NiCrZnO4 (space group No. 74)
functional: r²SCAN
near-Fermi-level density of states (DOS, window half-width ≈ 0.4 eV): 0.350 states/eV per atom
spin polarisation in the vicinity of the Fermi level: 99.80 %
highest spin moment of any atom: 2.321 Bohr magnetons

Al5InN3P3 (space group No. 156), antimony on the phosphorus site (next to 3 Al and 1 In), 1-in-12 replacement
functional: r²SCAN-L
near-Fermi-level density of states (DOS, window half-width ≈ 0.4 eV): 0.103 states/eV per atom

CoIr2 (space group No. 12), manganese on the cobalt site, 25% Mn doping
functional: LDA
near-Fermi-level density of states (DOS, window half-width ≈ 0.4 eV): 1.286 states/eV per atom
spin polarisation in the vicinity of the Fermi level: 6.31 %
total spin moment per cell: 4.5 Bohr magnetons
highest spin moment of any atom: 1.556 Bohr magnetons

Cs2MgPbAs2 (space group P-4m2)
functional: HSE06
near-Fermi-level density of states (DOS, window half-width ≈ 0.4 eV): 0.161 states/eV per atom

Pt2RhSc (space group No. 123), hafnium on the scandium site, 1-in-8 replacement
functional: r²SCAN
near-Fermi-level density of states (DOS, window half-width ≈ 0.4 eV): 0.739 states/eV per atom

InGeGaTe3 (space group No. 156), silicon on the gallium site, 1-in-4 replacement
functional: r²SCAN+SOC
remark: doubtful
near-Fermi-level density of states (DOS, window half-width ≈ 0.4 eV): 0.330 states/eV per atom

La5Si2Sb (space group No. 69), neutral antisite antimony on the silicon sublattice (site 2 of 2), cell size N_atoms = 32
functional: GGA-PBEsol
near-Fermi-level density of states (DOS, window half-width ≈ 0.4 eV): 1.170 states/eV per atom

NiAs-type AlP (space group P63/mmc), Se substituting for P, 1 in 18
functional: M06-SX
remark: doubtful
near-Fermi-level density of states (DOS, window half-width ≈ 0.4 eV): 0.038 states/eV per atom

Zr5Te4 (space group I4/m), Se substituting for Te, 1 in 12
functional: mBEEF
near-Fermi-level density of states (DOS, window half-width ≈ 0.4 eV): 0.643 states/eV per atom

ScCo6Ge6 (space group P6/mmm)
functional: r²SCAN+rVV10
near-Fermi-level density of states (DOS, window half-width ≈ 0.4 eV): 0.551 states/eV per atom

SrAu3Zn2 (space group P6/mmm), Li substituting for Zn, 16.7% Li
functional: BEEF-vdW
near-Fermi-level density of states (DOS, window half-width ≈ 0.4 eV): 0.391 states/eV per atom

In4Pd5Hf (space group No. 123), neutral antisite hafnium on the palladium sublattice (site 2 of 3), cell size N_atoms = 40
functional: r²SCAN+SOC
near-Fermi-level density of states (DOS, window half-width ≈ 0.4 eV): 0.403 states/eV per atom

RhHfP (space group No. 157), neutral antisite hafnium on the rhodium sublattice, cell size N_atoms = 27
functional: HSE03
near-Fermi-level density of states (DOS, window half-width ≈ 0.4 eV): 0.364 states/eV per atom

FeSi2 (space group No. 123), chromium on the iron site, 1-in-8 replacement
functional: r²SCAN
near-Fermi-level density of states (DOS, window half-width ≈ 0.4 eV): 0.249 states/eV per atom

MoVW2Se8 (space group P2)
functional: PBEsol+SOC
near-Fermi-level density of states (DOS, window half-width ≈ 0.4 eV): 0.396 states/eV per atom

SnZn3Ag12 (space group No. 123), neutral antisite zinc on the silver sublattice (site 5 of 5), cell size N_atoms = 32
functional: r²SCAN
near-Fermi-level density of states (DOS, window half-width ≈ 0.4 eV): 0.270 states/eV per atom